Relaxed structures from a DFT study of an O vacancy holding one H in amorphous In-Hf-Zn oxide (In:Hf:Zn = 3:1:2)

They can include metastable forms and reference structures, such as a clean host or a free molecule. Learned potentials proposed many of the starting structures, and made any amorphous part.

A periodic cell (HHf10In30O84Zn20, charge +1), relaxed in r2SCAN:
145
Lattice="12.2085 0 0 0 12.2085 0 0 0 12.2085" pbc="T T T"
O 11.431 10.987 0.03
Zn 4.942 8.276 0.106
O 5.424 6.389 0.228
O 9.65 0.786 0.444
O 6.839 9.079 0.395
O 7.173 2.022 0.566
Zn 9.048 5.29 0.683
O 0.341 8.301 0.664
O 3.946 1.298 0.903
O 2.595 11.335 0.883
Zn 3.698 3.182 1.033
O 1.258 5.638 1.072
Zn 0.596 3.695 1.163
O 9.428 8.684 1.304
Zn 7.91 0.338 1.393
O 5.436 3.825 1.542
In 2.225 9.362 1.459
O 0.37 1.008 1.586
In 11.059 9.871 1.835
Hf 4.684 11.851 1.776
O 4.531 9.506 1.972
O 7.951 4.603 2.113
Hf 5.926 5.719 2.087
Hf 10.627 1.091 2.227
O 10.279 6.006 2.16
O 6.713 11.3 2.175
O 11.336 3.209 2.366
In 0.047 6.856 2.401
O 7.107 7.306 2.501
Hf 6.582 9.326 2.505
Hf 6.92 2.887 2.649
O 2.396 3.253 2.581
Zn 1.589 12.144 2.713
O 8.731 1.805 2.775
Zn 2.486 5.282 2.775
O 4.121 6.234 2.845
O 0.714 10.413 2.75
O 10.099 11.447 2.877
O 5.603 1.284 3.072
O 1.914 8.019 3.097
Zn 9.916 4.374 3.16
In 9.15 7.515 3.177
Zn 3.656 1.903 3.415
O 3.468 12.066 3.398
O 11.16 8.348 3.511
O 0.744 5.297 3.711
O 8.193 9.357 3.841
O 6.084 4.631 3.902
In 0.538 2.862 3.971
In 3.808 7.984 3.957
O 11.041 1.403 4.3
O 5.612 8.979 4.41
O 1.411 0.915 4.553
In 0.703 9.343 4.565
O 7.209 2.63 4.791
In 9.451 10.71 4.808
Zn 4.618 4.073 5.026
O 9.471 4.062 4.989
In 9.165 1.915 5.059
In 6.096 0.927 5.246
O 8.443 6.759 5.217
O 4.108 2.135 5.319
O 2.706 9.95 5.323
Zn 7.263 8.387 5.482
In 3.004 12.052 5.491
In 7.476 4.804 5.582
O 11.448 10.698 5.581
O 8.222 0.021 5.67
Zn 12.042 0.408 5.662
O 2.96 4.743 5.811
In 0.908 5.576 5.763
O 0.631 3.407 5.915
O 4.042 7.29 5.932
O 0.839 7.743 5.867
O 4.98 11.527 6.221
O 9.093 9.189 6.404
In 4.501 9.359 6.474
O 5.564 4.827 6.625
O 11.253 5.591 6.829
In 9.961 7.245 6.761
In 2.412 2.858 6.924
Zn 9.978 4.051 7.013
O 9.83 1.98 7.094
O 6.462 1.585 7.315
O 6.396 8.807 7.274
O 2.846 0.81 7.448
Hf 3.849 5.908 7.366
O 0.138 0.624 7.527
O 8.024 4.227 7.628
Zn 11.246 10.382 7.559
O 1.769 6.156 7.811
Hf 1.274 8.252 7.778
O 1.042 10.315 7.945
In 8.351 0.736 8.018
O 11.388 8.352 8.012
O 3.286 8.639 8.103
In 8.15 9.788 8.148
In 5.064 0.21 8.197
In 5.959 3.446 8.239
O 3.766 3.829 8.369
Zn 0.132 5.092 8.547
O 0.981 3.267 8.605
O 9.14 6.715 8.629
O 9.736 11.171 8.558
In 11.283 2.009 8.718
O 6.914 11.419 8.834
Hf 1.507 12.075 8.839
O 10.602 4.009 9.038
O 5.063 6.339 8.957
Zn 5.988 7.975 9.055
O 3.641 11.409 9.353
In 8.585 4.963 9.64
Zn 10.698 7.293 9.599
O 5.395 1.585 9.811
O 9.192 1.415 9.862
O 1.249 8.138 9.928
O 7.623 8.834 9.915
O 11.914 0.476 10.107
In 3.104 9.445 10.083
In 2.344 3.408 10.184
O 6.629 4.164 10.163
O 2.175 1.236 10.456
O 11.982 6.035 10.459
O 5.068 9.033 10.461
O 2.72 5.538 10.617
O 1.482 10.775 10.588
O 10.26 8.846 10.706
In 10.026 11.842 10.739
In 4.854 5.35 10.771
In 6.56 10.517 10.816
Zn 11.322 4.188 10.944
In 4.02 0.612 11.075
In 12.182 9.424 11.052
H 8.421 10.999 11.349
Zn 6.019 2.652 11.382
O 4.114 3.44 11.384
O 9.501 4.013 11.51
O 8.488 6.426 11.452
Hf 1.475 6.697 11.501
Zn 8.793 2.257 11.624
O 0.663 3.285 11.552
Hf 8.579 8.323 11.726
In 0.933 0.223 11.949
O 2.922 8.193 12.01
O 5.358 11.589 12.022

A periodic cell (HHf10In30O84Zn20, charge +1), relaxed in HSE06:
145
Lattice="12.2085 0 0 0 12.2085 0 0 0 12.2085" pbc="T T T"
O 11.426 10.976 0.024
Zn 4.946 8.268 0.095
O 5.422 6.373 0.226
O 6.852 9.078 0.384
O 9.654 0.781 0.456
O 7.171 2.031 0.557
Zn 9.048 5.302 0.677
O 0.355 8.296 0.663
O 3.942 1.277 0.893
O 2.588 11.314 0.893
Zn 3.712 3.158 1.022
O 1.25 5.652 1.075
Zn 0.625 3.681 1.182
O 9.438 8.688 1.298
Zn 7.9 0.347 1.389
In 2.235 9.347 1.461
O 0.357 0.984 1.575
O 5.418 3.814 1.587
In 11.057 9.877 1.839
Hf 4.679 11.83 1.768
O 4.55 9.512 1.943
O 7.936 4.597 2.088
Hf 5.944 5.706 2.084
Hf 10.626 1.085 2.244
O 10.271 6.006 2.176
O 6.707 11.292 2.163
O 11.362 3.198 2.395
In 0.043 6.858 2.4
O 7.112 7.306 2.501
Hf 6.581 9.322 2.493
O 2.383 3.246 2.569
Hf 6.921 2.881 2.659
O 0.711 10.393 2.75
Zn 1.589 12.124 2.705
O 8.734 1.809 2.777
Zn 2.476 5.278 2.762
O 4.133 6.202 2.851
O 10.104 11.441 2.888
O 5.616 1.272 3.076
O 1.953 8.035 3.105
Zn 9.928 4.367 3.165
In 9.154 7.528 3.171
Zn 3.668 1.894 3.401
O 3.468 12.073 3.395
O 11.169 8.342 3.494
O 0.749 5.329 3.716
O 8.192 9.354 3.845
O 6.117 4.637 3.913
In 0.543 2.839 3.99
In 3.828 7.924 3.966
O 11.028 1.402 4.317
O 5.594 8.965 4.391
O 1.4 0.906 4.547
In 0.715 9.347 4.563
O 7.208 2.618 4.797
In 9.437 10.709 4.812
Zn 4.638 4.074 5.037
O 9.459 4.05 4.99
In 9.157 1.909 5.073
O 8.45 6.762 5.224
In 6.096 0.931 5.253
O 4.113 2.141 5.306
O 2.676 10.003 5.371
Zn 7.254 8.39 5.481
In 3.007 12.082 5.49
In 7.489 4.812 5.581
O 11.428 10.684 5.576
O 8.218 0.021 5.662
Zn 12.037 0.384 5.665
O 2.971 4.752 5.814
In 0.916 5.593 5.759
O 0.664 3.426 5.906
O 4.034 7.307 5.949
O 0.86 7.758 5.861
O 4.976 11.552 6.224
O 9.078 9.187 6.422
In 4.471 9.378 6.462
O 5.582 4.846 6.626
O 11.258 5.597 6.817
In 9.945 7.237 6.774
In 2.418 2.872 6.939
Zn 9.979 4.051 7.016
O 9.814 1.97 7.105
O 6.464 1.591 7.333
O 6.367 8.839 7.262
O 2.84 0.826 7.444
Hf 3.848 5.899 7.367
O 0.145 0.642 7.528
O 8.027 4.237 7.622
Zn 11.216 10.358 7.557
O 1.773 6.17 7.8
Hf 1.272 8.266 7.776
In 8.346 0.741 8.038
O 11.385 8.333 7.99
O 1.002 10.321 7.976
O 3.273 8.678 8.104
In 8.121 9.812 8.14
In 5.058 0.218 8.2
In 5.97 3.462 8.22
O 3.784 3.835 8.359
Zn 0.142 5.085 8.533
O 1.003 3.267 8.614
O 9.157 6.684 8.636
O 9.712 11.176 8.556
In 11.281 1.998 8.713
O 6.901 11.43 8.843
Hf 1.502 12.079 8.842
O 10.614 3.984 9.028
O 5.051 6.348 8.964
Zn 5.963 7.998 9.037
O 3.627 11.419 9.345
In 8.588 4.955 9.641
Zn 10.709 7.295 9.594
O 5.367 1.567 9.818
O 9.189 1.405 9.873
O 1.248 8.144 9.931
O 7.621 8.847 9.902
O 11.907 0.474 10.106
O 6.628 4.164 10.139
In 3.097 9.454 10.082
In 2.34 3.405 10.204
O 11.996 6.031 10.442
O 2.164 1.231 10.478
O 5.058 9.046 10.457
O 2.722 5.531 10.623
O 1.482 10.776 10.596
O 10.282 8.842 10.703
In 10.026 11.847 10.742
In 4.852 5.349 10.764
In 6.554 10.513 10.816
Zn 11.328 4.196 10.932
In 4.007 0.594 11.072
In 12.193 9.421 11.065
H 8.433 10.981 11.346
Zn 6.018 2.642 11.357
O 4.118 3.449 11.377
O 8.5 6.444 11.446
O 9.502 4.024 11.495
Hf 1.478 6.699 11.496
Zn 8.81 2.26 11.641
O 0.669 3.308 11.564
Hf 8.592 8.339 11.713
In 0.924 0.203 11.95
O 2.92 8.197 12.003
O 5.351 11.582 12.011

A periodic cell (Hf10In30O85Zn20), relaxed in r2SCAN:
145
Lattice="12.2085 0 0 0 12.2085 0 0 0 12.2085" pbc="T T T"
Zn 4.919 8.22 0.076
O 11.459 10.997 0.072
O 5.394 6.336 0.211
O 9.75 0.875 0.405
O 7.197 1.876 0.545
O 6.728 8.977 0.454
Zn 9.003 5.441 0.653
O 0.328 8.287 0.668
O 3.95 1.295 0.911
O 2.559 11.342 0.907
Zn 7.856 12.179 0.862
Zn 3.709 3.184 1.038
O 1.242 5.639 1.074
Zn 0.614 3.68 1.154
O 9.412 8.696 1.349
O 5.503 3.772 1.42
In 2.208 9.366 1.476
O 0.381 1.047 1.608
Hf 4.673 11.832 1.786
In 11.033 9.899 1.865
O 7.901 4.627 2.033
Hf 5.945 5.674 2.059
O 4.465 9.513 2.051
O 6.682 11.275 2.149
Hf 10.6 1.127 2.205
O 10.242 5.99 2.184
O 11.389 3.236 2.372
In 0.009 6.842 2.41
Hf 6.537 9.309 2.516
Hf 6.959 2.806 2.57
O 2.422 3.265 2.578
O 7.066 7.275 2.57
Zn 1.573 12.154 2.725
O 8.902 2.126 2.776
Zn 2.474 5.293 2.77
O 4.126 6.207 2.831
O 0.692 10.422 2.772
O 10.047 11.488 2.869
O 5.604 1.277 3.07
Zn 9.812 4.268 3.08
O 1.895 8.018 3.108
In 9.125 7.506 3.198
Zn 3.665 1.903 3.407
O 3.456 12.079 3.403
O 11.143 8.35 3.524
O 0.753 5.316 3.72
O 6.054 4.554 3.847
O 8.166 9.358 3.847
In 3.812 7.966 3.921
In 0.527 2.861 3.976
O 11.049 1.399 4.319
O 5.584 8.983 4.439
O 1.409 0.928 4.572
In 0.694 9.345 4.575
O 7.225 2.599 4.752
In 9.427 10.726 4.795
Zn 4.595 4.058 5
O 9.456 4.103 4.998
In 9.19 1.95 5.067
In 6.101 0.929 5.243
O 8.418 6.763 5.228
O 4.097 2.124 5.321
O 2.67 9.983 5.352
In 7.457 4.79 5.542
Zn 7.244 8.386 5.481
In 3 12.075 5.496
O 11.428 10.704 5.58
O 8.221 0.044 5.669
Zn 12.036 0.407 5.676
O 2.946 4.733 5.809
In 0.888 5.58 5.769
O 0.618 3.418 5.917
O 3.999 7.29 5.912
O 0.809 7.748 5.879
O 4.971 11.545 6.218
O 9.089 9.2 6.395
In 4.476 9.364 6.457
O 5.551 4.834 6.583
O 11.239 5.601 6.841
In 9.953 7.256 6.752
In 2.39 2.864 6.931
Zn 9.94 4.08 7.033
O 9.812 2.012 7.109
O 6.448 1.619 7.314
Hf 3.828 5.91 7.341
O 6.371 8.805 7.257
O 0.136 0.655 7.538
O 2.84 0.827 7.468
O 7.99 4.266 7.639
Zn 11.213 10.373 7.556
O 1.755 6.161 7.81
Hf 1.249 8.258 7.786
In 8.336 0.751 8.02
O 11.367 8.355 8.019
O 1.01 10.324 7.962
O 3.261 8.647 8.087
In 8.131 9.798 8.13
In 5.033 0.255 8.187
In 5.962 3.484 8.23
O 3.764 3.832 8.364
O 9.708 11.193 8.531
O 0.957 3.289 8.603
Zn 0.098 5.116 8.563
O 9.111 6.745 8.605
In 11.254 2.021 8.741
O 6.879 11.434 8.776
O 5.056 6.312 8.931
Hf 1.488 12.081 8.851
Zn 6.004 7.935 9.03
O 10.578 4.032 9.053
O 3.641 11.416 9.356
Zn 10.619 7.346 9.64
In 8.547 5.033 9.663
O 5.415 1.571 9.844
O 9.198 1.425 9.858
O 1.246 8.148 9.936
O 7.577 8.837 9.873
O 11.913 0.463 10.106
In 3.087 9.449 10.074
In 2.3 3.413 10.19
O 6.61 4.174 10.179
O 5.032 8.975 10.428
O 2.154 1.243 10.47
O 11.941 6.077 10.468
O 2.684 5.543 10.614
O 1.487 10.784 10.598
In 4.811 5.327 10.748
O 10.261 8.96 10.67
In 6.458 10.525 10.713
In 10.022 11.825 10.736
Zn 11.265 4.238 10.963
In 4.007 0.634 11.086
In 12.188 9.44 11.075
Zn 6.026 2.668 11.423
O 4.069 3.42 11.371
O 8.555 6.599 11.412
O 0.609 3.311 11.533
O 9.432 4.087 11.512
Hf 1.447 6.709 11.513
Zn 8.824 2.293 11.63
O 8.35 10.898 11.621
Hf 8.553 8.545 11.754
In 0.915 0.227 11.974
O 2.91 8.191 12.029
O 5.277 11.522 12.017

A periodic cell (HHf10In30O84Zn20, net moment 1 μB), relaxed in r2SCAN:
145
Lattice="12.2085 0 0 0 12.2085 0 0 0 12.2085" pbc="T T T"
Zn 4.963 8.289 0.18
O 10.365 1.383 0.254
O 5.453 6.403 0.273
O 6.881 9.12 0.493
O 3.221 10.859 0.496
O 7.256 2.013 0.606
O 0.442 8.141 0.641
Zn 9.038 5.3 0.652
Zn 7.377 0.14 1.084
O 3.744 1.155 1.071
Zn 3.771 3.067 1.11
O 1.296 5.625 1.097
Zn 0.734 3.749 1.23
O 9.561 8.55 1.207
In 2.206 9.252 1.479
In 9.62 10.582 1.463
O 5.465 3.813 1.579
O 0.496 1.027 1.668
Hf 4.579 11.653 1.844
O 7.913 4.651 2.073
Hf 5.965 5.71 2.116
O 10.271 5.961 2.102
Hf 10.694 1.327 2.242
O 4.51 9.289 2.185
O 11.471 3.309 2.422
In 0.007 6.852 2.412
O 6.519 11.239 2.455
O 2.449 3.302 2.642
O 7.171 7.274 2.588
Hf 6.961 2.887 2.691
Hf 6.574 9.253 2.657
O 8.917 2.161 2.809
Zn 2.525 5.384 2.808
O 0.936 10.365 2.751
Zn 1.518 12.151 2.845
O 4.203 6.243 2.981
Zn 9.879 4.336 3.134
O 1.916 7.879 3.124
O 10.21 11.71 3.063
O 5.617 1.364 3.154
In 9.234 7.519 3.178
Zn 3.666 1.866 3.446
O 3.453 12.008 3.447
O 8.432 9.507 3.539
O 0.792 5.278 3.76
O 6.139 4.597 3.922
O 11.169 7.987 3.892
In 3.814 8.046 4.036
In 0.628 2.978 4.058
O 11.16 1.562 4.371
In 0.649 9.25 4.492
O 1.5 0.964 4.614
O 5.757 8.945 4.555
O 7.268 2.627 4.86
In 9.443 10.739 4.869
O 9.508 4.129 5.022
Zn 4.62 4.16 5.015
In 9.234 1.958 5.072
O 8.436 6.768 5.245
In 6.077 0.974 5.302
O 2.807 9.889 5.33
O 4.111 2.203 5.363
Zn 12.081 0.342 5.553
In 7.507 4.817 5.576
O 11.458 10.66 5.563
In 3.001 11.994 5.558
O 8.227 0.071 5.717
Zn 7.2 8.235 5.653
In 0.958 5.647 5.793
O 2.997 4.801 5.867
O 1.01 7.79 5.936
O 0.683 3.438 6.038
O 4.087 7.33 6.008
O 8.956 9.191 6.347
O 4.98 11.554 6.294
O 5.598 4.923 6.617
In 4.488 9.377 6.607
In 10.021 7.296 6.687
In 2.527 2.864 6.92
O 11.314 5.648 6.851
Zn 9.984 4.158 7.024
O 9.804 2.016 7.115
O 0.208 0.528 7.422
O 6.38 1.632 7.405
Hf 3.873 5.958 7.433
O 6.347 8.761 7.4
O 2.872 0.798 7.519
O 8.04 4.268 7.641
Zn 11.314 10.429 7.554
O 1.812 6.171 7.885
Hf 1.302 8.273 7.868
O 11.383 8.407 7.947
O 1.1 10.314 7.945
In 8.285 0.774 7.988
In 6.006 3.553 8.201
In 8.11 9.778 8.157
In 4.965 0.244 8.291
O 3.311 8.608 8.26
In 11.5 2.121 8.379
O 3.849 3.827 8.392
O 9.709 11.175 8.467
O 1.113 3.286 8.633
Zn 0.208 5.107 8.572
O 9.209 6.714 8.594
O 6.855 11.404 8.795
Hf 1.482 12.041 8.919
O 10.684 3.971 8.985
O 5.095 6.313 9.053
Zn 5.85 8.034 9.188
O 3.528 11.347 9.437
In 8.574 4.996 9.637
Zn 10.78 7.317 9.554
O 11.79 0.618 9.891
O 8.804 1.356 9.94
O 7.568 8.866 9.947
O 5.153 1.361 10.024
O 1.143 8.173 10.014
In 2.473 3.34 10.207
O 6.626 4.071 10.173
In 2.974 9.466 10.293
O 11.996 5.967 10.444
O 2.094 1.228 10.517
In 9.94 11.919 10.518
O 5.02 9.162 10.584
O 2.734 5.455 10.66
O 10.228 8.773 10.7
O 1.272 10.832 10.668
In 6.536 10.602 10.805
Zn 11.329 4.125 10.909
In 4.886 5.29 10.861
In 3.802 0.324 11.302
Zn 6.02 2.466 11.338
In 12.056 9.48 11.345
H 8.385 11.075 11.309
O 9.492 4.089 11.423
O 8.321 6.384 11.421
O 4.16 3.393 11.475
Hf 1.464 6.669 11.504
O 0.63 3.172 11.621
Zn 8.845 2.303 11.668
Hf 8.523 8.258 11.686
In 0.343 0.972 11.818
O 2.97 8.067 12.027
O 11.056 11.117 12.152
O 5.729 11.861 12.199

A periodic cell (HHf10In30O84Zn20, net moment 1 μB), relaxed in HSE06:
145
Lattice="12.2085 0 0 0 12.2085 0 0 0 12.2085" pbc="T T T"
Zn 4.955 8.275 0.164
O 10.371 1.393 0.291
O 5.439 6.379 0.268
O 6.861 9.104 0.471
O 3.198 10.873 0.541
O 7.249 2.008 0.603
Zn 9.04 5.308 0.649
O 0.447 8.148 0.629
Zn 7.36 0.133 1.059
O 3.78 1.147 1.077
Zn 3.78 3.054 1.103
O 1.288 5.634 1.095
Zn 0.739 3.752 1.246
O 9.501 8.61 1.227
In 9.663 10.629 1.404
In 2.209 9.245 1.474
O 5.456 3.796 1.621
O 0.482 1.009 1.666
Hf 4.591 11.642 1.856
O 7.907 4.635 2.051
Hf 5.982 5.694 2.107
O 10.266 5.968 2.113
O 4.53 9.27 2.165
Hf 10.701 1.334 2.278
In 0.017 6.848 2.403
O 6.536 11.219 2.442
O 11.492 3.306 2.457
O 2.444 3.292 2.636
O 7.188 7.26 2.581
Hf 6.586 9.237 2.633
Hf 6.965 2.879 2.708
O 8.929 2.182 2.83
Zn 2.522 5.372 2.801
O 0.953 10.355 2.751
Zn 1.534 12.142 2.831
O 4.216 6.205 2.983
Zn 9.876 4.331 3.141
O 1.949 7.885 3.115
O 10.178 11.702 3.054
O 5.641 1.344 3.179
In 9.25 7.539 3.178
Zn 3.684 1.855 3.447
O 3.462 12.012 3.455
O 8.376 9.451 3.661
O 0.799 5.29 3.764
O 11.195 8.02 3.816
O 6.176 4.601 3.928
In 3.84 8.004 4.009
In 0.644 2.965 4.072
O 11.149 1.556 4.395
O 5.727 8.933 4.528
In 0.656 9.252 4.477
O 1.498 0.959 4.607
O 7.268 2.62 4.878
In 9.432 10.744 4.871
O 9.497 4.127 5.035
Zn 4.641 4.169 5.019
In 9.231 1.965 5.096
In 6.077 0.984 5.324
O 8.454 6.778 5.267
O 4.115 2.219 5.362
O 2.779 9.933 5.372
Zn 12.088 0.329 5.562
In 7.521 4.837 5.579
Zn 7.234 8.294 5.605
O 11.441 10.657 5.55
In 3.004 12.014 5.564
O 8.237 0.075 5.734
In 0.956 5.655 5.788
O 3.005 4.808 5.865
O 0.989 7.798 5.918
O 0.714 3.448 6.033
O 4.062 7.341 5.995
O 4.981 11.582 6.301
O 8.977 9.198 6.391
O 5.613 4.948 6.611
In 4.474 9.383 6.569
In 9.992 7.278 6.738
O 11.314 5.651 6.846
In 2.544 2.875 6.926
Zn 9.982 4.16 7.043
O 9.802 2.013 7.135
O 0.227 0.542 7.427
O 6.379 1.646 7.434
Hf 3.868 5.962 7.415
O 6.33 8.798 7.367
O 2.877 0.81 7.521
Zn 11.283 10.393 7.537
O 8.038 4.286 7.65
Hf 1.295 8.283 7.845
O 1.81 6.182 7.862
In 8.279 0.792 8.003
O 11.379 8.384 7.95
O 1.059 10.316 7.963
In 8.072 9.814 8.143
In 6.011 3.581 8.182
O 3.302 8.624 8.235
In 4.952 0.258 8.304
In 11.521 2.116 8.372
O 3.865 3.831 8.383
O 9.693 11.176 8.464
O 1.138 3.278 8.637
Zn 0.223 5.097 8.561
O 9.224 6.681 8.63
O 6.843 11.421 8.808
Hf 1.485 12.038 8.928
O 10.712 3.947 8.977
O 5.08 6.322 9.046
Zn 5.839 8.047 9.148
O 3.519 11.348 9.434
Zn 10.791 7.315 9.575
In 8.552 4.996 9.656
O 11.787 0.624 9.894
O 7.568 8.873 9.925
O 8.787 1.324 9.963
O 1.148 8.16 9.995
O 5.119 1.326 10.058
In 2.474 3.328 10.217
O 6.611 4.076 10.156
In 2.974 9.449 10.253
O 12.009 5.959 10.438
O 2.079 1.222 10.548
In 9.94 11.9 10.483
O 5.011 9.157 10.562
O 2.725 5.444 10.658
O 10.25 8.765 10.729
O 1.297 10.806 10.656
In 4.871 5.296 10.843
In 6.518 10.591 10.793
Zn 11.323 4.134 10.896
In 3.774 0.291 11.323
Zn 6.005 2.461 11.326
In 12.08 9.481 11.331
H 8.399 11.019 11.312
O 9.481 4.091 11.408
O 8.33 6.404 11.428
O 4.157 3.408 11.47
Hf 1.467 6.674 11.494
O 0.62 3.181 11.634
Zn 8.856 2.294 11.684
Hf 8.516 8.281 11.674
In 0.306 1.011 11.821
O 2.963 8.081 12.008
O 11.069 11.126 12.102
O 5.715 11.822 12.196

A periodic cell (HHf10In30O84Zn20, charge -1), relaxed in r2SCAN:
145
Lattice="12.2085 0 0 0 12.2085 0 0 0 12.2085" pbc="T T T"
O 10.355 1.236 0.043
Zn 5.175 8.329 0.117
O 5.628 6.381 0.156
O 5.559 11.641 0.268
O 12.149 11.179 0.402
O 7.101 1.897 0.507
Zn 9.059 5.522 0.559
O 6.966 9.166 0.625
O 0.444 8.267 0.722
O 3.562 1.195 0.989
Zn 3.778 3.056 1.029
O 3.013 10.969 1.046
O 1.249 5.595 1.108
Zn 7.413 12.15 1.082
Zn 0.743 3.606 1.183
H 8.915 11.771 1.191
O 5.424 3.854 1.485
O 9.581 8.891 1.482
In 2.384 9.059 1.537
O 0.468 1.211 1.723
O 7.912 4.604 1.848
In 11.288 9.941 1.942
Hf 10.578 1.062 2.107
Hf 6.03 5.715 2.052
O 4.595 8.928 2.135
Hf 4.645 11.974 2.068
O 11.306 3.279 2.217
O 10.221 6.061 2.196
Zn 1.637 11.986 2.167
In 12.197 6.835 2.393
Hf 6.913 2.848 2.532
O 2.341 3.364 2.542
O 8.867 2.019 2.64
O 7.193 7.252 2.641
Hf 6.591 9.292 2.706
O 6.454 11.29 2.735
Zn 2.442 5.371 2.805
Zn 9.765 4.275 2.898
O 0.975 10.297 2.861
O 5.387 1.492 3.011
O 10.357 11.489 3.047
O 4.226 5.976 3.061
O 1.997 7.802 3.239
In 9.225 7.579 3.288
O 3.198 12.179 3.488
Zn 3.323 2.013 3.605
O 11.26 8.347 3.594
O 6.27 4.575 3.838
O 0.678 5.323 3.755
In 0.407 3.053 3.919
In 3.97 7.836 4.008
O 8.249 9.342 3.979
O 11.145 1.495 4.198
O 5.662 8.916 4.572
O 7.246 2.492 4.655
In 0.761 9.292 4.676
O 9.487 4.017 4.801
In 9.195 1.849 4.904
Zn 4.579 4.461 4.92
In 9.511 10.68 4.901
O 1.616 1.468 4.996
In 5.898 1.099 5.23
O 4.161 2.496 5.316
O 8.418 6.737 5.363
Zn 12.135 0.458 5.484
In 7.553 4.773 5.525
O 2.572 10.012 5.601
O 11.518 10.757 5.603
In 2.901 12.045 5.558
O 8.33 0.056 5.696
Zn 7.202 8.329 5.659
In 0.839 5.723 5.803
O 0.35 3.591 5.927
O 2.844 4.891 5.874
O 3.896 7.374 6.014
O 4.929 11.65 6.043
O 0.615 7.822 6.096
Zn 10.588 3.854 6.446
O 5.537 5.148 6.535
O 9.105 9.101 6.54
In 2.37 2.899 6.725
In 4.284 9.374 6.776
O 10.043 1.977 6.933
O 11.175 5.618 6.882
In 9.731 7.098 7.097
O 6.224 1.665 7.349
O 0.307 0.394 7.417
O 7.912 3.827 7.385
O 6.27 8.82 7.414
O 2.932 0.905 7.513
Hf 3.699 6.087 7.541
Zn 11.279 10.897 7.592
In 8.263 0.943 7.814
O 1.575 6.066 7.944
In 5.846 3.644 7.979
In 4.956 0.154 8.136
Hf 0.867 8.106 8.076
In 8.096 9.907 8.134
O 3.074 8.117 8.248
O 3.747 3.914 8.324
O 0.723 10.131 8.314
O 3.538 10.778 8.436
O 9.613 11.425 8.37
In 11.471 1.885 8.524
O 1.077 3.135 8.505
O 11.138 7.905 8.541
O 6.881 11.533 8.537
Zn 0.074 4.973 8.605
O 8.905 6.201 8.817
Hf 1.743 11.896 8.773
O 10.773 3.767 9.099
O 5.09 6.389 9.104
In 8.654 4.17 9.336
Zn 6.192 7.954 9.269
O 8.805 1.758 9.726
O 11.72 0.296 9.938
O 7.787 8.896 9.935
O 6.525 3.827 10.02
Zn 10.332 6.857 10.001
In 2.446 3.266 10.078
In 3.229 9.114 10.064
O 5.124 0.625 10.198
O 1.136 8.164 10.191
O 2.128 1.084 10.34
O 11.998 5.832 10.599
O 5.217 9.335 10.551
O 2.036 10.77 10.614
In 9.618 11.938 10.558
O 2.73 5.392 10.678
In 6.635 11.05 10.704
In 4.925 5.19 10.816
Zn 11.264 4.035 11.042
O 10.282 9.87 10.973
In 0.145 9.755 11.131
Zn 5.884 2.22 11.151
O 4.157 3.254 11.317
O 0.67 3.076 11.54
O 9.382 4.109 11.455
Hf 1.469 6.606 11.537
In 3.561 12.166 11.492
O 9.246 7.002 11.61
In 0.309 0.947 11.775
Zn 8.755 2.296 11.756
Hf 8.742 8.849 11.866
O 3.094 7.986 11.994
